DFT results

r2SCAN+rVV10 run on bare Cu(111) surface, reaction Co(iPr-amd)2 → C16H33CoN4* + H* (by C-H scission; Co(iPr-amd)2 = bis(N,N'-diisopropylacetamidinato)cobalt), 1.48 nm² supercell finished: C-H distance at the transition state (a bond that the reaction breaks) = 1.71 Å, lower bound on the transition state's imaginary frequency = 737 cm-1, zero-point correction to the transition-state energy (relative to the separated reactants) = -0.16 eV
transition-state theory on rev-vdW-DF2//r2SCAN+rVV10 run on bare Ru(0001) surface, reaction [C4H10O3Si]H* + RuO4 → [C4H10O3Si]ORuO2(OH)* at a full inhibitor layer of butyltrihydroxysilane (bound by Si(nBu)(OH)3 → SiC4H11O3* + ½ H2; 5.1 per nm²), 1.57 nm² supercell, gas pressure 10 Pa (remark: not checked against measurements; the adsorbed precursor is ionized, so this holds only at about one per cell; with estimated vibrations) finished: log10 of the net rate per site in s⁻¹, ignoring competing reactions (150 °C) = -8.3, log10 of the net rate per site in s⁻¹, ignoring competing reactions (250 °C) = -6.8, log10 of the net rate per site in s⁻¹, ignoring competing reactions (350 °C) = -5.8
HSE06-D3(BJ)//r2SCAN+rVV10 run on β-Si₃N₄(0001) with Cl and NH coverages of 6.0 and 6.0 nm⁻², reaction Cl* + RuO4 → RuO4Cl* (bound by one of its O in the place of that Cl), 1.50 nm² supercell (remark: not checked against measurements; its electronic state is in doubt) finished: reaction energy (from the separated reactants to the adsorbed products) = 0.24 eV
transition-state theory on optB88-vdW//r2SCAN+rVV10 run on adsorbate-free Si(100) with p(2×2) dimer buckling, reaction SiCl4 → SiCl3* + Cl*, 1.18 nm² supercell, gas pressure 10 Pa (remark: r2SCAN+rVV10 missed its lab check on sticking probabilities; a lower path may exist; the path was followed in a higher electronic state) finished: Arrhenius activation energy of the reaction from the adsorbed state (250 °C) = 0.30 eV
transition-state theory on optB88-vdW//r2SCAN+rVV10 run on clean (100)-oriented TiN surface, reaction [C7H8N]* + MoCl5 → Cl* + [C7H8N]MoCl4* at a full inhibitor layer of p-toluidine (bound by toluidine → C7H8N* + ½ H2; 5.6 per nm²), less one molecule per cell,, 1.78 nm² supercell, gas pressure 10 Pa (remark: not checked against measurements; each molecule is taken to wait as the bound ion; from a constrained structure, not a true saddle; in the adsorbed product the ligand only bridges to the surface; the adsorbed precursor is ionized, so this holds only at about one per cell; the product can fall back, so it assumes a further step that takes 1 s; the top may be a constrained point on the way into the layer; the top of the way in, as none of the reaction's own was located; with estimated vibrations) finished: log10 of the net rate per site in s⁻¹, ignoring competing reactions (250 °C) = -10.8, log10 of the net rate per site in s⁻¹, ignoring competing reactions (400 °C) = -11.2, log10 of the net rate per site in s⁻¹, ignoring competing reactions (550 °C) = -11.8
rev-vdW-DF2//r2SCAN+rVV10 run on bare W(110), reaction HfCl4 → HfCl3* + Cl* at a full inhibitor layer of acetone (bound by acetone → C3H5O* + ½ H2; 4.7 per nm²), less one molecule per cell,, 1.48 nm² cell (remark: not checked against measurements) finished: reaction energy (from the separated reactants to the adsorbed products) = -0.58 eV
transition-state theory on HSE06-D3(BJ)//r2SCAN+rVV10 run on alpha-cristobalite SiO₂(101) with 4.9 surface hydroxyls per nm² present as single silanols, MoCl5 adsorbed on a full inhibitor layer of (dimethylamino)trimethylsilane (bound by SiMe3(NMe2) + H* → SiC3H9* + C2H7N; 2.5 per nm²), less one molecule per cell,, 1.63 nm² supercell (remark: not checked against measurements; with estimated vibrations) finished: Arrhenius activation energy of molecular desorption (400 °C) = 0.77 eV, log10 of the rate constant of molecular desorption in s⁻¹ (250 °C) = 9.1, log10 of the rate constant of molecular desorption in s⁻¹ (400 °C) = 10.8, log10 of the rate constant of molecular desorption in s⁻¹ (550 °C) = 11.8
rev-vdW-DF2//r2SCAN+rVV10 run on bare cubic TaN(100), distorted, H2 adsorbed on a full inhibitor layer of acetic acid (bound by AcOH → C2H3O2* + ½ H2; 5.2 per nm²), 1.54 nm² supercell (remark: r2SCAN+rVV10 missed its lab check on layers' densities and losses; the ideal slab's distortion is peculiar to this cell) finished: molecular adsorption energy (negative if bound) = -0.05 eV
optB88-vdW//r2SCAN+rVV10 run on amorphous HfO₂ with 6.7 OH per 100 Å² of surface, reaction LaCp3 → La(C5H5)2* + C5H5* (LaCp3 = tris(cyclopentadienyl)lanthanum), 1.19 nm² supercell (remark: r2SCAN+rVV10 missed its lab check on barriers; one patch of a glass that a learned potential made) finished: activation barrier (from the adsorbed state) = 0.70 eV, transition-state energy (relative to the separated reactants) = -0.97 eV
transition-state theory on rev-vdW-DF2//r2SCAN+rVV10 run on bare Mo(110) surface, reaction MoF6 → MoF4* + F* + F* at a full inhibitor layer of bis(dimethylamino)dimethylsilane (bound by SiMe2(NMe2)2 → SiC6H17N2* + ½ H2; 2.0 per nm²), less one molecule per cell,, 1.54 nm² supercell, gas pressure 10 Pa (remark: not checked against measurements; an upper limit; with estimated vibrations) finished: log10 of the reaction probability per collision (400 °C) = 0.0
r2SCAN+rVV10 run on amorphous WO₃ with 4.1 OH per nm² (a model of tungsten's native oxide) on which MoO₂Br₂ has reacted with a surface O-H* to give O-MoO₂Br* and HBr, reaction MoO2Br* + H2 → MoHO2* + HBr, 1.46 nm² supercell (remark: one patch of a glass that a learned potential made) finished: H-Br distance at the transition state (a bond that the reaction forms) = 1.54 Å, Mo-H distance at the transition state (a bond that the reaction forms) = 1.78 Å, H-H distance at the transition state (a bond that the reaction breaks) = 1.23 Å, Mo-Br distance at the transition state (a bond that the reaction breaks) = 3.11 Å, lower bound on the transition state's imaginary frequency = 40 cm-1, zero-point correction to the transition-state energy (relative to the separated reactants) = 0.08 eV
r2SCAN+rVV10 run on clean (100)-oriented TiC surface, reaction RuO4 → RuO3* + O*, 1.21 nm² supercell (remark: a structure isn't fully relaxed) finished: Bader charge of the reacting Ti atom at the transition state = 1.85 e, Bader charge of the reacting Ru atom at the transition state = 1.58 e, Bader charge of the reacting O atom at the transition state = -0.89 e
optB88-vdW//r2SCAN+rVV10 run on amorphous Al₂O₃ with no terminating surface groups, bis(cyclopentadienyl)ruthenium adsorbed, 1.11 nm² supercell (remark: not checked against measurements; includes a rearrangement of the surface; one patch of a glass that a learned potential made) finished: molecular adsorption energy (negative if bound) = -1.38 eV
transition-state theory on optB88-vdW//r2SCAN+rVV10 run on hydroxylated monoclinic ZrO2(-111), with 4.5 bridging OH per nm², (benzene)(1,3-cyclohexadiene)ruthenium adsorbed, 1.33 nm² cell (remark: not checked against measurements) finished: Arrhenius activation energy of molecular desorption (250 °C) = 0.91 eV, log10 of the rate constant of molecular desorption in s⁻¹ (150 °C) = 7.3, log10 of the rate constant of molecular desorption in s⁻¹ (250 °C) = 9.4, log10 of the rate constant of molecular desorption in s⁻¹ (350 °C) = 10.8, log10 of the rate constant of molecular desorption in s⁻¹ (450 °C) = 11.7
r2SCAN+rVV10 run on amorphous MoO₃ slab with a surface OH density of 4.1 per nm², modeling the native oxide on molybdenum, tetrakis(dimethylamido)hafnium adsorbed on a full inhibitor layer of 3-hexyne (bound by hexyne + H* → C6H11*; 2.7 per nm²), less one molecule per cell,, 1.46 nm² supercell (remark: not checked against measurements; one patch of a glass that a learned potential made) finished: molecular adsorption energy (negative if bound) = -1.08 eV
HSE06-D3(BJ)//r2SCAN+rVV10 run on H-terminated Si₀.₅Ge₀.₅(100)-(2×1) (one H per dimer atom), reaction Ge-H* + MoO2Cl2 → Ge-Cl* + MoHO2Cl, 1.22 nm² supercell (remark: not checked against measurements; one random arrangement of the alloy) finished: reaction energy (from the separated reactants to the adsorbed products) = -0.10 eV, reaction energy (from the separated reactants to the separated products) = 0.55 eV, desorption energy of the gaseous product = 0.65 eV
transition-state theory on optB88-vdW//r2SCAN+rVV10 run on amorphous Si₂N₂O with surface coverages of 1.7 nm⁻² for NH₂, 3.4 nm⁻² for OH and 3.4 nm⁻² for NH, reaction O-H* + Ru(dmbd)(CO)3 → O-Ru(CO)3(dmbd·H)* (Ru(dmbd)(CO)3 = tricarbonyl(2,3-dimethylbutadiene)ruthenium), 1.18 nm² supercell, gas pressure 10 Pa (remark: r2SCAN+rVV10 missed its lab check on sticking probabilities; its edge-sharing tetrahedra may be unusually reactive; one patch of a glass that a learned potential made; the product can fall back, so it assumes a further step that takes 1 s; the slab has a lower form; with estimated vibrations) finished: log10 of the net rate per site in s⁻¹, ignoring competing reactions (150 °C) = -15.3, log10 of the net rate per site in s⁻¹, ignoring competing reactions (250 °C) = -12.7, log10 of the net rate per site in s⁻¹, ignoring competing reactions (350 °C) = -11.0, log10 of the net rate per site in s⁻¹, ignoring competing reactions (450 °C) = -10.9
transition-state theory on r2SCAN+rVV10 run on bare Co(0001), Co(CO)3(NO) adsorbed, 0.84 nm² cell, gas at 10 Pa finished: log10 of the equilibrium fractional coverage by the intact molecule, ignoring reactions (250 °C) = 0.0
optB88-vdW//r2SCAN+rVV10 run on hydroxylated wz-ZnO(0001) slab with a bridging OH surface density of 5.6 nm⁻², reaction [C6H6N]* + MoCl5 → Cl* + [C6H6N]MoCl4 at a full inhibitor layer of aniline (bound by aniline + OH* → C6H6N* + H2O; 4.9 per nm²), less one molecule per cell,, 1.44 nm² supercell (remark: not checked against measurements; other bonds change too; the polar slab has an unscreened field; the reference layer relaxed to a lower form) finished: reaction energy (from the separated reactants to the separated products) = -0.26 eV